- monoclinic C₂PS₃Y₆ in No. 12: MACE-MPA-0 (machine-learned potential) lowest Γ-point phonon frequency excluding acoustic modes (imaginary reported as negative) 114.0 cm^-1